Task: estimate the r²SCAN + one-dimensional multiphonon theory with HSE06 coupling result for C on O's site next to F on O's site in α-quartz SiO2 [P3221] (net spin 1 μB at charge +2 and 0 μB at charge +1, in a metastable form at charge +1) (remark: one charge is never the lowest (negative U); a lower electronic state was found; the pair isn't bound at some charges; one vibration describes it poorly; other routes probably dominate; such values missed their lab check badly, and real capture can be far faster).
Answer: direct multiphonon capture cross-section at 300 K (electron capture at charge +2) 7.5e-23 cm²

Q: What does HSE06 hybrid DFT give for a missing O atom near the interface of noncrystalline SiO₂ with the β-Ga₂O₃(-201) surface (2.9 Å into the β-Ga2O3 from interface 1, total charge +2, reaction: H in the O vacancy + H on a nearby anion → the vacancy + H2) (remark: one path at one site in one model; not checked against measurements)?
A: The forward barrier is 0.63 eV, the reverse barrier is 0.36 eV and the reaction energy (final less initial state) is 0.27 eV.

Q: What does harmonic transition-state theory on RPBE//rev-vdW-DF2 give for the elementary step CH₃C(O)O* + * → CH₂C(O)O* + H* on Ir(100)?
A: The log10 of the forward rate constant in s⁻¹ (200 °C) is -1.7, the log10 of the forward rate constant in s⁻¹ (300 °C) is 0.6, the log10 of the forward rate constant in s⁻¹ (400 °C) is 2.2 and the log10 of the backward rate constant in s⁻¹ (300 °C, per site at unit coverages) is 4.8.

Task: estimate the r²SCAN+rVV10 result for polar orthorhombic (Pca21) HfO₂ with N on 1.56% of the anion sites and H on 1.56% of the anion sites (Hf₃₂O₆₂NH supercell, zero stress).
Answer: mean Bader charge of Hf 2.72 e, mean Bader charge of O -1.37 e, mean Bader charge of N -1.75 e and mean Bader charge of H -0.65 e